Calculated properties

Task: estimate the RPBE//rev-vdW-DF2 result for CH3CHCHC adsorbate on Al/Cu-terminated θ-phase CuAl2(101) (remark: the same calculation in rev-vdW-DF2 missed its lab check).
Answer: reaction energy of formation from gaseous CH4 and gaseous H2 5.48 eV

Task: estimate the r²SCAN ΔSCF result for a Ga atom (neighbours O at 1.80, 1.86 and 1.92 Å; H at 1.65 Å; nearest metal Zn at 3.06 Å; 1.65 Å from the defect) at an O vacancy holding one H (charge +1; as H on metal; the missing O was bonded to 2 Ga and 1 Zn; nearest metals Zn at 1.9 Å, Ga at 2.0 Å, Ga at 2.5 Å, Ga at 3.1 Å and Ga at 3.2 Å) in a-Ga-Zn-O (cation ratio Ga:Zn = 2:1) (remark: not checked against measurements; a learned potential made the glass; without the cell's charged background, about 0.2 eV higher per unit of positive charge).
Answer: Ga 2p chemical shift in binding energy, referenced to the average of all Ga sites in the defect-free film 0.40 eV

Q: What does r²SCAN+rVV10 with HSE06 band edges give for a C_{As} center in ordered AlSb0.75As0.25 [P-43m] (ordered phase of the alloy) (remark: this method missed its lab check)?
A: The maximum stable charge state, q_max is 0.00 e and the lowest stable charge state is -1 e.

Q: What does hybrid DFT (HSE06) give for an Ag_{Hf} center in monoclinic HfO2 [P21/c] (charge +2, spin 1/2, about C1 symmetry, nucleus: O with 1 Ag at 2.07 Å and 3 Hf at 2.17 to 2.36 Å, 2.71 Å from the atom with the most spin)?
A: The ¹⁷O A_iso is -5.26 MHz, the ¹⁷O anisotropic hfi parameter (A∥ − a)/2 is -5.42 MHz, the quadrupolar coupling constant χ of oxygen-17 is -7.60 MHz, the η_Q is 0.20, the Voronoi spin population of the atom is 0.034 electrons and the integrated s spin density inside the atomic PAW sphere is 0.001 electrons.

Task: estimate the DFT (r2SCAN) result for Si2N2O [Cmc21] (sinoite structure, axes c < b < a, uniaxial tension along [010], other stresses relaxed).
Answer: lateral strain in the [100] direction at 30% elongation -7.8 %, lateral strain in the [100] direction at 31.2% elongation -7.9 %, lateral strain in the [100] direction at 31.9% elongation -7.9 % and lateral strain in the [100] direction at 32.5% elongation -7.8 %

Task: estimate the optB88-vdW//rev-vdW-DF2 result for CH3CCH2 adsorbed on Al-terminated Ni2Al3(10-11) (remark: the same calculation in rev-vdW-DF2 missed its lab check).
Answer: reaction energy of formation from gaseous CH4 and gaseous H2 2.05 eV

Task: estimate the r²SCAN+rVV10 result for the band of the antisymmetric W-F stretch of F bonded to W (mixed with the Ga-O stretch of OH bonded to Ga and In; 2 modes per cell) at the reacting site after the step O-H* + O-WF5* → (O)2WF4* + HF (earlier: WF6 binds at O-H and loses F as HF) on amorphous InGaZnO4 slab bearing 6.9 OH per square nanometer of surface (1.2 nm² supercell) (remark: such values missed their lab check in r2SCAN+rVV10; one small patch, and a learned potential made the glass; the product may have lower forms).
Answer: minimum harmonic wavenumber among the band's modes 545 cm-1 and ν̃_harm of the band's highest-wavenumber component 561 cm-1

Q: What does RPBE give for a single adatom of Zr at a step of type A (square microfacet) on Al(111) (remark: the same calculation in r2SCAN+rVV10 missed its lab check on barriers; the adatom is metastable, as it's lower once it enters or rearranges the surface)?
A: The terrace hopping barrier, upper terrace is 0.092 eV, the ledge diffusion barrier, hopping at the foot of the step is 0.252 eV, the step-edge crossing barrier for a downward hop, referenced to the adatom at the upper edge is 1.174 eV, the saddle-point energy for hopping down the step relative to the terrace-diffusion saddle point is 1.082 eV, the step-edge exchange barrier for downward transport, referenced to the adatom at the upper edge is 0.130 eV and the Ehrlich–Schwoebel barrier for exchange (step-descent saddle energy minus terrace saddle energy) is 0.038 eV.

Q: What does DFT-PBEsol give for Zr-site co-substituted BaZrO3 perovskite (1 Al + 1 Ta, 8-f.u. cell) (lowest arrangement found, stress-free, space group Pm-3m, pseudocubic axes a ≤ b ≤ c) (remark: the same calculation in r2SCAN+rVV10 missed its lab check; its symmetry isn't settled)?
A: The soft-mode frequency (E ∥ a) is 106 cm-1, the soft-mode frequency along the b axis is 106 cm-1, the c-axis soft-mode frequency is 106 cm-1, the a-axis soft-mode contribution normalized to the a-axis ionic dielectric constant is 0.68, the ratio of the soft-mode dielectric strength to the ionic permittivity along b is 0.68 and the proportion of the ionic dielectric response along c arising from the soft phonon is 0.68.

Q: What does DFT (r2SCAN) give for the (Mg_{Si}–C_{Si}) defect complex in 4H-SiC (4H, q = -2, Si site (4 × C at 1.88–1.89 Å))?
A: The Bader partial charge q on one carbon atom lying 1.1 Å from the defect center is -1.97 e, the Bader partial charge q on one carbon atom lying 1.5 Å from the defect center is 0.09 e, the mean QTAIM charge q(C) of 2 atoms 2.3 Å from the centre of the defect is -2.04 e, the mean QTAIM charge q(Si) of 3 atoms 2.6 Å from the centre of the defect is 2.71 e, the mean QTAIM charge q(C) of 2 atoms 2.6 Å from the centre of the defect is -2.75 e and the Bader partial charge q on one carbon atom lying 3.1 Å from the defect center is -2.03 e.

Q: What does rev-vdW-DF2//r²SCAN+rVV10 give for the reaction H(surface) + HBr(g) → Br(surface) + H2(g) on diamond(100)-(2×1), with one H on each dimer atom, after replacing 7.9 H per nm² by Br (surface unit cell of 1.01 nm²) (remark: r2SCAN+rVV10 missed its lab check on metals)?
A: The coverage-averaged reaction energy, 0 → this coverage is 0.73 eV and the avg. reaction energy, initial coverage 4.0 nm⁻², final coverage as stated is 0.96 eV.

Q: What does ωB97M-V//ωB97X-D3(BJ) give for the protolytic elimination of CH3CHCH2 from Pt(CH2CHCH2)2 + HI to form Pt(CH2CHCH2)I in the gas phase (remark: this method missed its lab check on activation energies)?
A: The relative enthalpy ΔH of the singlet TS in step 1 of 2 at 298 K (separated reactants as zero) is 31.0 kJ mol⁻¹.